Q: What does r²SCAN-D4//ωB97X-D3(BJ) give for the gas-phase ion-pair formation e⁻ + AsOF3 → AsF3⁺ + O⁻ + e⁻ (remark: not checked against measurements)?
A: The 0 K thermochemical threshold energy is 13.49 eV.

Task: estimate the rev-vdW-DF2 result for atomic chlorine adsorbed on the silicon-terminated (111) surface of NiSi<sub>2</sub> (2.0 Cl atoms/nm², most stable site) (remark: this method missed its lab check on pure metals).
Answer: adsorption energy (Cl taken from gaseous HCl minus ½ H2, negative if exothermic) -1.29 eV

Task: estimate the HSE06 (partly with r²SCAN force constants) + T-matrix and Boltzmann transport result for a Li dopant on a Ga site in β-Ga<sub>2</sub>O<sub>3</sub> (tetrahedral Ga site, charge -2, no free-carrier scattering, averaged over directions) (remark: the same calculation in r2SCAN missed its lab check on dopants that give free carriers; the defect's scattering is probably a little low; the change in the bonds probably reaches beyond the atoms calculated).
Answer: lattice thermal conductivity (LTC) with 1 × 10^17 defects/cm^3 at room temperature 16.2 W/m·K, lattice component of the thermal conductivity at room temperature with 1 × 10¹⁸ defects per cm³ 16.2 W/m·K, phonon thermal conductivity at room temperature and a defect density of 1 × 10¹⁹ cm⁻³ 16.0 W/m·K, lattice thermal conductivity at room temperature for a defect concentration of 1 × 10²⁰ cm⁻³ 14.4 W/m·K and lattice thermal conductivity (LTC) with 1 × 10^21 defects/cm^3 at room temperature 9.11 W/m·K

Q: What does harmonic transition-state theory on RPBE//rev-vdW-DF2 give for the elementary step H<sub>2</sub>O* → OH* + H* at the Al/Ir-terminated (110) surface of IrAl?
A: The log10 of the forward rate constant in s⁻¹ at 200 °C is 7.9, the log10 of the forward rate constant in s⁻¹ at 300 °C is 8.7, the log10 of the forward rate constant in s⁻¹ at 400 °C is 9.2, the log10 of the reverse rate constant in s⁻¹ at 300 °C, per site at unit coverages is 5.1 and the reactive sticking coefficient at 300 °C (log10) is -4.9.

Task: estimate the PBE0-D3(BJ) result for the gas-phase reaction NbEtCl4 → NbCl4 + Et (remark: not checked against measurements).
Answer: bond dissociation enthalpy at 298 K 148.5 kJ mol⁻¹ and molar reaction entropy Δ_rS_m at 298 K and 1 bar 192 J/(mol K)

Q: What does r²SCAN+rVV10 give for calcium and titanium co-doped AlN, rocksalt phase, at 16.7% and 16.7% of the cation sites, respectively (stress-free, one quasi-random Al32Ca8Ti8N48 cell) (remark: the same calculation in HSE06 missed its lab check)?
A: The calculated band gap (counting any defect levels) is 1.34 eV.

Task: estimate the scalar-relativistic Hartree-Fock result for an isolated neutral Al–P atom pair (lowest electronic state found, classical scattering by the repulsive part of the potential, by centre-of-mass energy) (remark: not checked against measurements).
Answer: σ<sub>m</sub> at 100 eV 2.79 Å², σ<sub>m</sub> at 300 eV 1.47 Å², σ<sub>m</sub> at 1000 eV 0.677 Å² and σ<sub>m</sub> at 3000 eV 0.267 Å²

Task: estimate the ωB97M-V//ωB97X-D3(BJ) result for the gas-phase dissociative ionization e⁻ + SiHMe2Cl → SiMe2Cl⁺ + H + 2 e⁻ (remark: not checked against measurements).
Answer: 0 K thermochemical threshold energy 10.58 eV

Q: What does transition-state theory with Eckart tunneling on PW6B95-D3(BJ)//ωB97X-D3(BJ) give for the gas-phase ligand exchange Cu(P(CH3)3)(acac) + AlH3 → CuH(P(CH3)3) + AlH2(acac) (acac: acetylacetonate) (remark: not checked against measurements; in ωB97M-V at 300 °C it's limited by collisions, so only an upper bound; overstated, as the saddle lies below the reactants)?
A: The log10 k<sub>HPL</sub> at 100 °C (k in cm³/molecule/s) is -9.4, the log10 k<sub>HPL</sub> at 200 °C (k in cm³/molecule/s) is -9.3, the log10 k<sub>HPL</sub> at 300 °C (k in cm³/molecule/s) is -9.3 and the log10 k<sub>HPL</sub> at 400 °C (k in cm³/molecule/s) is -9.2.

Task: estimate the r²SCAN+rVV10 result for SiCl4 adsorbed on Ge(100)-(2×1), with one SH and one H on each dimer, and every SH on the same side of the row (coverage 0.78 per nm², intact).
Answer: net Bader charge of the adsorbate -0.01 e and vacuum level shift ΔE<sub>vac</sub> due to adsorption -0.06 eV

Q: What does HSE06 on r²SCAN geometries give for interstitial Li in amorphous LaAlO<sub>3</sub> (charge +1, mean over cells) (remark: not checked against measurements; a learned potential made the glass)?
A: The E<sub>m</sub> (10 Å, from lowest-energy site) is 1.59 eV.

Q: What does optB88-vdW//rev-vdW-DF2 give for the reaction CH2C(CH2)NC(CH3)NC(CH2)CH2* → CH2C(CH)NC(CH3)NC(CH2)CH2* + H* on Ni-terminated δ-Ni2Si(100) (axes b < a < c) (remark: the same calculation in rev-vdW-DF2 missed its lab check)?
A: The energy barrier for the surface reaction from the adsorbed initial state is 0.92 eV.

Q: What does DD-r²SCAN give for a pair made of a Sc dopant on a Hf site and an interstitial H atom in monoclinic HfO<sub>2</sub> (P2<sub>1</sub>/c, No. 14) (net spin 1 μB at charge -1 and 0 μB at charge -2) (remark: one charge is never the lowest (negative U); the pair isn't bound at some charges; one vibration describes it poorly; the host also self-traps holes; such values missed their lab check)?
A: The emission FWHM at 0 K for hole capture in charge state -2 is 0.52 eV.

Task: estimate the harmonic transition-state theory on optB88-vdW//rev-vdW-DF2 result for the reaction acac* + NH3* → Hacac* + NH2* on Ir(211) (Hacac: acetylacetone (enol), acac: acetylacetonate) (remark: the same calculation in rev-vdW-DF2 missed its lab check on barriers; the barrier may be too low, as DFT didn't follow the whole path).
Answer: log10 of the forward reaction rate per site in s⁻¹ at unit coverages and 200 °C 2.9, log10 of the forward reaction rate per site in s⁻¹ at unit coverages and 300 °C 4.6, log10 of the forward reaction rate per site in s⁻¹ at unit coverages and 400 °C 5.8 and log10 of the reverse rate constant in s⁻¹ at 300 °C, per site at unit coverages 5.8

Q: What does r²SCAN+rVV10 give for tetragonal (P42/nmc) HfO<sub>2</sub> doped with 6.25 at.% Ti (cation basis) (clamped to the polar phase's (001) plane at -3% biaxial strain, in its own lowest orientation, one quasi-random Hf30Ti2O64 cell) (remark: the tetragonal cell is distorted, and is tetragonal only on average)?
A: The volume per cation is 32.38 Å³ and the mean of the two in-plane normal stresses (positive in tension) is -11.0 GPa.

Q: What does hybrid DFT (HSE06) give for a N dopant on an O site in α-quartz SiO<sub>2</sub> (P3<sub>2</sub>21, No. 154) (net spin 2 μB at charge +1 and 1 μB at charge 0) (remark: such energies were too low in their lab check)?
A: The E<sub>em</sub>^vert (e⁻ capture, initial q = +1) is 4.89 eV and the vertical photoionisation energy for hole release from charge state +1 is 2.93 eV.

Q: What does r²SCAN-D4/SMD//B3LYP-D4 give for aqueous Si-O scission with HCl as the etching species (Si(OSiH<sub>3</sub>)(OH)<sub>2</sub>-OSiH<sub>3</sub> cluster for SiO<sub>2</sub>) (3 further explicit waters, etchant at 1 mol/L, its parts already together, associative path) (remark: this method missed its lab check; the change with temperature is unreliable)?
A: The log₁₀(k<sub>TST</sub>/s⁻¹) per bond (80 °C, [preassociated etchant] = 1 M) is -2.5.

Q: What does DFT (PBEsol) give for polar orthorhombic (Pca21) HfO2 with Al on 3.12% of the cation sites and F on 1.56% of the anion sites (stress-free, one quasi-random Hf31AlO63F cell) (remark: not checked against measurements)?
A: The direction-averaged optical permittivity is 5.05.

Q: What does RPBE give for β′-AgZn (remark: not checked against measurements)?
A: The e-ph coupling constant is 0.489, the transport electron-phonon coupling constant λ<sub>tr</sub> is 0.522 and the ω<sub>log</sub> is 7.14 meV.

Q: What does HSE06 on r²SCAN geometries give for the CTB on (111) in Si (Fd-3m, No. 227) (under 2% tensile biaxial strain in the plane) (remark: not checked against measurements)?
A: The fault energy per unit area is 31.9 mJ/m².

Q: What does rev-vdW-DF2 give for the reaction 2 TaBr5(g) + 13/2 [AlH(CH3)2]2(g) → Ta2Al(s) + 5 Al(CH3)3(g) + 4 Al(CH3)2Br(g) + 3 Al(CH3)Br2(g) + 13/2 H2(g) (remark: this method missed its lab check, putting depositions too far uphill)?
A: The reaction energy without zero-point or thermal corrections is 0.03 eV, the reaction free energy ΔG(T = 200 °C, p<sub>i</sub> = 1 bar for each gas) is -7.62 eV, the reaction free energy ΔG(T = 300 °C, p<sub>i</sub> = 1 bar for each gas) is -9.10 eV and the reaction free energy ΔG(T = 400 °C, p<sub>i</sub> = 1 bar for each gas) is -10.58 eV.

Task: estimate the hybrid DFT (HSE06) result for interstitial H in amorphous In-Ga-Zn oxide (In:Ga:Zn = 2:1:1) (171-atom sample no. 7) (remark: a learned potential made the glass; not checked against measurements; the RPA puts such levels lower in energy).
Answer: thermodynamic transition level (+1/-1) below E<sub>C</sub> (most favorable site per charge state, only hydride configurations at q = -1) -0.89 eV and energy of the conduction band minimum relative to the (+1/-1) transition level, between each charge state's most favourable site -0.51 eV

Q: What does r²SCAN-D4//ωB97X-D3(BJ) give for the gas-phase ligand exchange TiI4 + SiH3N(CH3)2 → Ti(N(CH3)2)I3 + SiH3I (remark: not checked against measurements)?
A: The reaction enthalpy ΔH<sub>r</sub> (298 K) is -6.2 kJ mol⁻¹.

Q: What does r²SCAN ΔSCF on r²SCAN+rVV10 geometries give for a C atom (in C5H4; bonded to H and 2 C, and to Ru of the surface; C-C 1.47 to 1.48 Å, C-surface Ru 2.10 Å; one of 2 alike) of the adsorbed product of the step C5H5* → C5H4* + H* (earlier: Cp is adsorbed alone) on clean Ru(0001) (coverage 0.99 per nm²) (remark: its lab check passed, but had no case like this; the product may have lower forms)?
A: The binding energy E<sub>b</sub> of the carbon 1s level with respect to the Fermi energy after calibration to one experimental line is 283.63 eV.